Computed values

CuSe3Br (space group Pmna) by strained cells' levels (r²SCAN, without spin-orbit coupling) -> hole deformation potential 1.3 eV
ZnYCsTe$_{3}$ (space group Cmcm, no. 63) by strained cells' levels (r²SCAN, without spin-orbit coupling) -> hole deformation potential 2.2 eV
Be$_{2}$ZnTe$_{3}$ (space group Imm2, no. 44), temperature: 600, bands: hse06, carriers: holes, doping: 19 by strained cells' levels (r²SCAN, without spin-orbit coupling) -> hole deformation potential 2.7 eV
ZnMg$_{2}$SeS$_{2}$ (space group Cmc2$_{1}$, no. 36) by strained cells' levels (r²SCAN, without spin-orbit coupling) -> hole deformation potential 1.9 eV
RbGe (space group I41/acd) by strained cells' levels (r²SCAN, without spin-orbit coupling) -> hole deformation potential 0.9 eV
InLiTeS (space group I2$_{1}$2$_{1}$2$_{1}$, no. 24) by strained cells' levels (r²SCAN, without spin-orbit coupling) -> hole deformation potential 1.4 eV
Zn$_{3}$MgSe$_{4}$ (space group I$\bar{4}$2m, no. 121) by strained cells' levels (r²SCAN, without spin-orbit coupling) -> hole deformation potential 1.3 eV
BeSnP2 (space group I-42d), temperature: 300, bands: hse06, carriers: holes, doping: 19 by strained cells' levels (r²SCAN, without spin-orbit coupling) -> hole deformation potential 2.3 eV
Cd$_{4}$MgS$_{5}$ (space group I$\bar{4}$, no. 82) by strained cells' levels (r²SCAN, without spin-orbit coupling) -> hole deformation potential 1.0 eV
BaTeS3 (space group Pnma) by strained cells' levels (r²SCAN, without spin-orbit coupling) -> hole deformation potential 0.7 eV
GaZnAgTe$_{3}$ (space group Cm, no. 8) by strained cells' levels (r²SCAN, without spin-orbit coupling) -> hole deformation potential 2.4 eV
ZnCdTe$_{2}$ (space group I$\bar{4}$2d, no. 122) by strained cells' levels (r²SCAN, without spin-orbit coupling) -> hole deformation potential 1.9 eV
CdI2-type MgBr$_{2}$ by strained cells' levels (r²SCAN, without spin-orbit coupling) -> hole deformation potential 2.6 eV
SnBeCu$_{2}$S$_{4}$ (space group I$\bar{4}$, no. 82), temperature: 600, bands: hse06, carriers: holes, doping: 19 by strained cells' levels (r²SCAN, without spin-orbit coupling) -> hole deformation potential 1.2 eV
In$_{2}$Zn$_{3}$Te$_{6}$ (space group R3, no. 146) by strained cells' levels (r²SCAN, without spin-orbit coupling) -> hole deformation potential 2.3 eV
Ti$_{2}$CaSrGe$_{2}$O$_{10}$ (space group P2$_{1}$, no. 4) by strained cells' levels (r²SCAN, without spin-orbit coupling) -> hole deformation potential 1.1 eV
Sn$_{2}$P$_{2}$Se$_{6}$ (space group Pc, no. 7) by strained cells' levels (r²SCAN, without spin-orbit coupling) -> hole deformation potential 2.1 eV
NbSe2Cl2 (space group P-1) by strained cells' levels (r²SCAN, without spin-orbit coupling) -> hole deformation potential 0.9 eV
Ag2InGaSe4 (space group I-4) by strained cells' levels (r²SCAN, without spin-orbit coupling) -> hole deformation potential 2.7 eV
Ga$_{2}$GeTe (space group I$\bar{4}$2d, no. 122) by strained cells' levels (r²SCAN, without spin-orbit coupling) -> hole deformation potential 1.8 eV
InO$_{2}$H (space group Pmn2$_{1}$, no. 31) by strained cells' levels (r²SCAN, without spin-orbit coupling) -> hole deformation potential 1.9 eV
Bi$_{3}$Se$_{4}$Br (space group C2/m, no. 12) by strained cells' levels (r²SCAN, without spin-orbit coupling) -> hole deformation potential 1.8 eV
RhTe$_{6}$Cl$_{3}$ (space group R$\bar{3}$c, no. 167) by strained cells' levels (r²SCAN, without spin-orbit coupling) -> hole deformation potential 3.3 eV
InBr2 (space group Pnna) by strained cells' levels (r²SCAN, without spin-orbit coupling) -> hole deformation potential 4.3 eV
AlGaN$_{2}$ (space group Pna2$_{1}$, no. 33), temperature: 600, bands: hse06, carriers: holes, doping: 19 by strained cells' levels (r²SCAN, without spin-orbit coupling) -> hole deformation potential 3.5 eV
SnBe$_{2}$GeAs$_{4}$ (space group I$\bar{4}$, no. 82) by strained cells' levels (r²SCAN, without spin-orbit coupling) -> hole deformation potential 2.4 eV
Cu2CdSiS4 (space group Pmn21), temperature: 300, bands: hse06, carriers: holes, doping: 19 by strained cells' levels (r²SCAN, without spin-orbit coupling) -> hole deformation potential 1.2 eV
WHg$_{2}$O$_{4}$ (space group C2/c, no. 15) by strained cells' levels (r²SCAN, without spin-orbit coupling) -> hole deformation potential 4.1 eV
CdCu$_{2}$SiTe$_{2}$S$_{2}$ (space group C2, no. 5) by strained cells' levels (r²SCAN, without spin-orbit coupling) -> hole deformation potential 1.8 eV
SnAl$_{2}$Te (space group I$\bar{4}$2d, no. 122) by strained cells' levels (r²SCAN, without spin-orbit coupling) -> hole deformation potential 1.2 eV
Zn$_{5}$Se$_{4}$S (space group I$\bar{4}$, no. 82), temperature: 900, bands: hse06, carriers: holes, doping: 19 by strained cells' levels (r²SCAN, without spin-orbit coupling) -> hole deformation potential 1.9 eV
rutile GeO$_{2}$ by strained cells' levels (r²SCAN, without spin-orbit coupling) -> hole deformation potential 0.4 eV